First-principles data

Task: estimate the r2SCAN ΔSCF on r2SCAN+rVV10 geometries result for a Ge atom (in Cl3Ge; bonded to 3 Cl, and to Si of the surface) of reacted GeCl4 (split into Cl3Ge (on Si) and Cl (on Si)) on Si(100)-(2×1), with one OH and one H on each dimer, and every OH on the same side of the row (coverage 0.85 per nm²) (remark: not checked against measurements; the surface is metastable, as it has a lower form; includes a rearrangement of the slab; a 3p hole stands in for the 3d one; other products may be lower).
Answer: Ge 3d5/2 binding energy shift relative to Ge bonded to 4 Cl in gas-phase GeCl₄ -3.41 eV, initial-state component of the Ge 3d5/2 binding energy shift with respect to Ge coordinated by 4 Cl atoms in gaseous GeCl₄ -1.50 eV and electronic relaxation part of the germanium 3d5/2 XPS shift, referenced to Ge attached to 4 Cl in GeCl₄ vapour -1.91 eV